{"compound": "La3NiC4", "space_group": "#12", "method": "DFT-r2SCAN", "width of the hyperbolic region [eV]": 0.00, "average interband ε₂ between 800 and 2500 nm": 32}
{"compound": "Ca3Mg4Cu2", "space_group": "#12", "method": "DFT-r2SCAN", "width of the hyperbolic region [eV]": 0.00, "average interband ε₂ between 800 and 2500 nm": 43}
{"compound": "Mg2Rh3Sn", "space_group": "#65", "method": "DFT-r2SCAN", "width of the hyperbolic region [eV]": 0.00, "average interband ε₂ between 800 and 2500 nm": 25}
{"compound": "Ca3Al5", "space_group": "#194", "method": "DFT-r2SCAN", "width of the hyperbolic region [eV]": 0.00, "average interband ε₂ between 800 and 2500 nm": 38}